Simulation summary

When Ca on Hf's site next to S on O's site in monoclinic HfO2 (P21/c) (in its lowest form at each charge) is calculated with HSE (remark: not checked against measurements), the change in formation energy at a hydrostatic volume change of -1.5% (charge -2, Fermi level at the valence band top) is 228 meV, the change in formation energy at a hydrostatic volume change of +1.5% (charge -2, Fermi level at the valence band top) is -218 meV, the change in formation energy at -2% biaxial strain in the (001) plane (charge -2, Fermi level at the valence band top) is 1080 meV, the change in formation energy at +2% biaxial strain in the (001) plane (charge -2, Fermi level at the valence band top) is -926 meV, the change in formation energy at -1% strain under uniaxial stress along [100] (charge -2, Fermi level at the valence band top) is 122 meV and the change in formation energy at +1% strain under uniaxial stress along [100] (charge -2, Fermi level at the valence band top) is -133 meV.

We ran r2SCAN+rVV10//rev-vdW-DF2 on the reaction Zr(CH3O)(MeCp)2* → Zr(MeCp)2* + CH3O* on Al-terminated D023-ZrAl3(110) (remark: the same calculation in rev-vdW-DF2 missed its lab check; the barrier may be far too high, as the path may not begin at the reactant's lowest pose) and found that its activation barrier from the adsorbed reactant is 1.32 eV.

We ran LAK with a full core hole on r2SCAN geometries on an O atom (neighbours Ga at 1.86 Å (which has 4 O), In at 2.11 Å (5 O), In at 2.14 Å (4 O)) in reduced-density amorphous InGaZnO₄ (ρ = 4.75 g cm⁻³) (quenched, defect-free, sample ID 7, 1 eV broadening applied, energy calibrant: measured ZnO peak) (remark: such values missed their lab check; a learned potential made the glass) and found that its onset of the O K-edge absorption (where the cross-section reaches 0.25 Mb) is 531.82 eV, its centroid of the O K-edge absorption (over 528 to 548 eV) is 538.07 eV, its peak energy of the O K-edge absorption (1st of 2 peaks) is 533.8 eV and its peak energy of the O K-edge absorption (2nd of 2 peaks) is 537.1 eV.

We ran LAK on r2SCAN geometries on a Zn atom (bonded to 4 O at 1.93 to 2.02 Å) in non-crystalline In-Zn oxide of metal composition In:Zn = 1:3 (non-defective cell, melt-quench realization 6) (remark: such values missed their lab check; a learned potential made the glass) and found that its quadrupole coupling C_Q of ⁶⁷Zn is 13.3 MHz.

When an interstitial arsenic atom in ordered inverse spinel zinc orthostannate (P4₁22) is calculated with r2SCAN with HSE06 band edges (remark: a lower state may be missing; an unsure finite-size correction; the host's gap may be too narrow), the transition level above valence band (+3/+1) is 2.77 eV and the transition level below conduction band (+3/+1) is 0.50 eV.

We ran GGA-PBEsol on an ordered alloy with S substituting for 1 of 16 Ru atoms in ruthenium (P6₃/mmc) (neutral Ru15S cell of symmetry Pm, in tension along [0001], other stresses relaxed) (remark: the cell distorts with no load, and only one orientation of that was followed) and found that its true tensile stress (at 9.7% tensile strain) is 31.0 GPa, its true tensile stress (at 10% tensile strain) is 28.1 GPa, its true tensile stress (at 10.3% tensile strain) is 27.9 GPa, its true tensile stress (at 10.6% tensile strain) is 28.0 GPa, its true tensile stress (at 11.2% tensile strain) is 27.8 GPa and its true tensile stress (at 12.5% tensile strain) is 27.8 GPa.

We ran HSE06 ΔSCF on r2SCAN geometries on a hydroxyl's O at interstitial H (charge -1; with two electrons trapped on metals) in non-crystalline In-Zn oxide of metal composition In:Zn = 5:1 (remark: a learned potential made the glass; most sites may ionize in a larger cell; some sites aren't minima in HSE06; most sites include a lasting rearrangement of the glass; most sites are probably less stable than at charge +1) and found that its scatter (1σ) of the core-level O 1s binding-energy shift (over 29 sites) is 0.46 eV.

When a shorted capacitor of polar (Pca21) Hf0.5Zr0.5O2 (111) between Ru(0001) electrodes (6 cation planes thick, ordered alloy, hcp Ru strained to fit the film, abrupt single-domain model, polarization counted from cubic fluorite, with Mg in place of all the outermost cations and 1 O removed for each outermost cation at its top interface, polarized away from the top interface) is calculated with LDA on r2SCAN+rVV10 geometries (remark: not checked against measurements), the out-of-plane electric field in the film (negative if it opposes the polarization) is -5.9 MV/cm.

We ran harmonic transition-state theory on RPBE//rev-vdW-DF2 on the reaction TaCl₅* + Si* → TaCl₄* + SiCl* on Si-terminated TaSi₂(10-12) precovered with 11.8 Si per nm² (surface cell area 1.53 nm²) (remark: a ligand has nearly left the adsorbed molecule; the surface itself rearranges; may be too fast, as any rise to the separated fragments isn't counted) and found that its log10 of the forward rate constant in s⁻¹ (200 °C, per site at unit coverages) is 6.7, its log10 of the forward rate constant in s⁻¹ (300 °C, per site at unit coverages) is 7.8 and its log10 of the forward rate constant in s⁻¹ (400 °C, per site at unit coverages) is 8.5.

We ran DD-PBE0 on HSE06 geometries on a beryllium atom occupying a boron lattice site in h-boron nitride (P6₃/mmc) (at the measured lattice, charge 0, spin 1/2, about C2v symmetry, nucleus: N with 2 B at 1.44 Å and 1 Be at 1.58 Å, with the most spin) and found that its isotropic ¹⁴N hyperfine coupling a is 14.5 MHz, its axial ¹⁴N hyperfine coupling b (A∥ = a + 2b) is 24.0 MHz, its quadrupole coupling eQVzz/h of ¹⁴N is 4.67 MHz and its net spin on the atom (in its Voronoi cell) is 0.486 electrons.

We ran r²SCAN on nitrogen-doped InAs (F-43m) with a dopant concentration of 5.6×10²⁰ atoms/cm³ (3.12% of the arsenic replaced) (neutral dopants in a periodic supercell, lattice constants fixed at the undoped r2SCAN+rVV10 values, without SOC) (remark: not checked against measurements; the doped cell's gap is inverted; the doped cell is a semimetal) and found that its shift of the valence band edge on doping (aligned at the host's cores) is -0.029 eV, its spectral weight kept by the valence band edge is 95 %, its share of the valence band edge on N is 1.4 %, its shift of the conduction band edge on doping (aligned at the host's cores) is -0.304 eV, its spectral weight kept by the conduction band edge is 84 % and its share of the conduction band edge on N is 2.7 %.

When a defect pair of a silver atom occupying a zinc lattice site and a nitrogen atom occupying an oxygen lattice site in wurtzite zinc oxide (charge 0, spin 1, about C1 symmetry, nucleus: O with 3 Zn at 1.93 to 1.94 Å and 1 Ag at 2.25 Å, 3.44 Å from the atom with the most spin) is calculated with HSE (remark: the ground state is unsure), the net p spin on the atom (in its PAW sphere) is 0.047 electrons.

We ran DD-r2SCAN on a defect pair of a fluorine atom occupying an oxygen lattice site and an interstitial hydrogen atom in α-quartz silica (P3₂21) (spin state with total moment 1 μB for defect charge +1 and 0 μB for defect charge 0) (remark: one charge is never the lowest (negative U)) and found that its mass-weighted displacement ΔQ between the charge states (+1/0) is 5.63 amu^½ Å and its largest displacement of an atom between the charge states (+1/0) is 0.77 Å.

We ran r2SCAN-D4/SMD//B3LYP-D4 on Si–O bond hydrolysis of Si(OH)F₂-OH in water (associative reaction in pure water with 3 more waters included explicitly) (remark: this method missed its lab check; the vibrations don't confirm a saddle) and found that its Gibbs energy of the first transition state relative to the separated reactants (Si-O forms, 25 °C) is 24.2 kJ/mol and its Gibbs energy of the fourth transition state relative to the separated reactants (Si-O breaks, 25 °C) is 23.8 kJ/mol.

When an O atom (bonded to 1 In, 1 Ga and 1 Zn; 3.84 Å from the defect) at an O vacancy holding one H (charge -1; as H on metal; the missing O was bonded to 1 In, 1 Ga and 2 Zn; nearest metals In at 1.6 Å, Ga at 1.6 Å, Zn at 2.5 Å, Ga at 2.9 Å and Zn at 2.9 Å) in amorphous In-Ga-Zn-O (In:Ga:Zn = 1:1:2) is calculated with r²SCAN (remark: not checked against measurements; a learned potential made the glass; metals trap two of the electrons, and in HSE06 such forms are almost never as stable as charge +1; without the cell's charged background, about 0.2 eV higher per unit of positive charge; with the core hole its sign may differ), the initial-state O 1s binding-energy shift (relative to its element's mean in the defect-free film) is -0.25 eV and the initial-state O 1s binding-energy shift (relative to the same atom without the defect) is 0.12 eV.

We ran optB88-vdW//rev-vdW-DF2 on the reaction Si₂H₆* → SiH₃SiH₂* + H* on Si-terminated PtSi(011) (axes b < a < c) precovered with 6.3 Cl per nm² (surface cell area 1.58 nm²) (remark: the same calculation in rev-vdW-DF2 missed its lab check on clean surfaces' barriers; the clean surface was searched harder than the layer; it binds differently on the clean surface) and found that its energy of the transition state less that on the clean surface, both relative to the gas is 0.30 eV.

We ran optB88-vdW//rev-vdW-DF2 on Al(CH3CH(CH2)CH3)(EtCp) adsorbed on Al-terminated Ni2Al3(10-11) (remark: the same calculation in rev-vdW-DF2 missed its lab check; an adsorbate's ring lies on the surface, and has nearly left its metal) and found that its formation energy (against Al(s), CH4(g) and H2(g)) is 7.61 eV.

When diffusion of the Si self-interstitial along the (211) twin boundary in C11b WSi2 is calculated with GGA-PBEsol (remark: not checked against measurements), the migration barrier in the easiest direction minus the bulk's, plus the segregation energy is -3.38 eV.

We ran r2SCAN-D4//ωB97X-D3(BJ) on the gas-phase dissociative electron attachment e⁻ + Y(OEt)3 → Y(OEt)2⁻ + OEt (remark: not checked against measurements; a structure keeps a stray imaginary mode) and found that its thermochemical threshold energy at 0 K is 3.82 eV.

When antipolar orthorhombic (Pbca) ZrO2 with Mg on 3.12% of the cation sites and Mo on 3.12% of the cation sites (stress-free, one quasi-random Zr30MgMoO64 cell) is calculated with HSE06 on r2SCAN+rVV10 geometries (remark: not checked against measurements), the highest filled level relative to the polar Pca21 phase's (aligned at the anions) is -0.15 eV and the lowest empty level relative to the polar Pca21 phase's (aligned at the anions) is -0.03 eV.

When Br-adsorbed Pt(111) (θ = 5.0 Br/nm², initially adsorbate-free surface) (0.80 nm² surface cell) is calculated with r2SCAN+rVV10 (remark: from a provisional projection; r2SCAN+rVV10's magnetism here may be an artefact), the mean Br-Pt ICOHP (added Br bonded to 3 Pt, in an fcc hollow) is -1.45 eV and the mean Br-Pt bond order ICOBI (added Br bonded to 3 Pt, in an fcc hollow) is 0.23.

When a neutral N atom on C's site in clean diamond(001)-2×1 (1.01 nm² cell) is calculated with r2SCAN+rVV10 (remark: this method missed its lab check; a carrier lies partly on the slab's underside; a structure isn't fully relaxed; includes a rearrangement of the surface; its electronic state is in doubt; the reference's carrier lies at the surface, so it depends on that one's depth), the segregation energy from the ninth atomic layer to the third atomic layer (under a dimer row) (negative if favourable) is -2.24 eV.

When a cobalt atom occupying a hafnium lattice site in ordered Hf₀.₅Zr₀.₅O₂ (Pc) (polar orthorhombic phase, Hf and Zr in alternate (001) planes, charge -1, spin 2, about C1 symmetry, nucleus: O with 1 Hf at 2.10 Å, 2 Zr at 2.11 to 2.23 Å and 1 Co at 2.22 Å, 2.22 Å from the atom with the most spin) is calculated with HSE, the principal ¹⁷O hyperfine value (smallest in size) is -5.21 MHz, the principal ¹⁷O hyperfine value (middle in size) is -5.93 MHz, the principal ¹⁷O hyperfine value (largest in size) is -16.4 MHz and the core-polarization part of the isotropic ¹⁷O hyperfine coupling is 2.69 MHz.

We ran r2SCAN+rVV10 on the etch step (*N)SiF3 + HF(g) + H2O(g) → *NH + H2O(g) + SiF4(g) (HF breaking the last Si-N back bond, with H2O as the proton's relay; once the site has reacted with 2 HF; the site also has a dative bond to *NH2) on β-Si₃N₄(10-10) with surface group densities of 4.5 nm⁻² for NH₂ and 4.5 nm⁻² for NH (1.32 nm² surface cell) (remark: not checked against measurements) and found that its co-adsorption energy of both molecules before reaction (negative if bound) is -1.57 eV, its reaction energy (from the separated reactants to the separated products) is -0.40 eV, its reaction energy (from the separated reactants to the adsorbed products, before desorption) is -2.00 eV and its desorption energy of both gaseous products is 1.60 eV.